Simulation summary

When the (0001) face of intermetallic BaPb3 (R-3m, #166) (d_slab = 22.6 Å) is calculated with r2SCAN, the work function is 3.13 eV.
When a sheet of nickel selenide (NiSe) (P4/nmm, #129) (N = 3 layers) is calculated with PBE+D3(BJ), the work function is 4.82 eV.
When the (010) surface of HfZrH4 (C2/m) (7.0 Å film) is calculated with r2SCAN, the work function is 2.86 eV.
We ran WC on the (10-10) face of intermetallic CuZn (R-3m, #166) (d_slab = 4.5 Å) and found that its work function is 4.27 eV.
We ran PBE on the (100) face of intermetallic W2Mo3 (C2/m, #12) (d_slab = 12.8 Å) and found that its work function is 4.09 eV.
When the (10-10) face of intermetallic AuAg (R-3m, #166) (d_slab = 5.9 Å) is calculated with PBE, the work function is 4.76 eV.
We ran LDA on a (0001) film of vanadium silicide (VSi2) (thickness of about 11 Å, with substitution of the outermost V by Ti) (remark: doubtful) and found that its work function is 3.87 eV.
When the (001) surface of orthorhombic TiNiSi (Pnma) (10.5 Å film) is calculated with PBE, the work function is 3.90 eV.
We ran PBEsol on the (100) surface of PtNiSi2 (Pmn21) (3.5 Å film) and found that its work function is 4.59 eV.
When the (110) face of C11b WSi2 (d_slab = 11.3 Å) is calculated with LDA, the work function is 4.44 eV. In the lab, WSi2 (I4/mmm) shows a work function of 4.7 eV (300 K).
When a (110) film of zinc cadmium oxide (ZnCdO2) (t_film ≈ 9 Å, surface ∥ parent {100}_cubic, outermost Cd → Mn) is calculated with PBE, the work function is 4.09 eV.
When the (0001) face of Ag (R-3m, #166) (d_slab = 4.7 Å) is calculated with PBEsol, the work function is 4.53 eV. In experiments on Ag (Fm-3m), the work function is 4.3 eV (bulk).